According to rev-vdW-DF2, Mo(CO)6 adsorbed on bare Pd(111) (coverage 0.95 per nm², intact) (remark: at best metastable, as a reacted form is lower in r2SCAN+rVV10) has a shortest C-Pd bond length between adsorbate and surface of 1.98 angstrom.